Calculated properties

DFT (PBEsol) run on CrIn₂SbO₈ in Cmmm, with the lattice vectors of MoIn₂SbO₈ finished: lowest optical phonon at the zone centre (negative if imaginary) = -40.94 cm⁻¹
DFT (r2SCAN) run on Sr₄Sb₂O in I4mm, -1% strain applied along the [001] axis (remark: without LO-TO splitting) finished: highest zone-center phonon = 297 cm⁻¹
DFT (r2SCAN) run on Ti₄WCu₃ in P4/mmm finished: formation energy = -0.07 eV per atom
DFT (PBEsol) run on NbIrSn in F-43m, -0.8% biaxial strain in the (001) plane finished: volume = 19.4 Å³ per atom
rVV10 run on AlPS₃ in C2/m finished: formation energy = -0.64 eV per atom
DFT (PBEsol) run on Au3Ag2 in C2/m, -2.4% biaxial strain in the (001) plane finished: volume = 16.6 Å³ per atom
DFT (PBEsol) run on Ba₂PbS₃ in P3̄m1 (remark: without LO-TO splitting) finished: highest zone-center phonon = 235 cm⁻¹
mBEEF run on RbKAuBi in Ama2 finished: calculated smallest direct gap = 1.156 eV